Simulation summary

compound  space group  system  method  electron affinity (EA) [eV]
Rb2HgO2  I4/mmm  (110) surface, 5.8 Å film  r2SCAN+D4  1.19
Cu2CrSe4  P-42m, #111  2D form, 2 ML  HSE  4.53
ZrTeS4  -  V_Te^× in a sheet, 36-atom supercell  HSE  6.56
LaVO4  P4/nbm  (100) surface, 11.5 Å film  HSE  3.54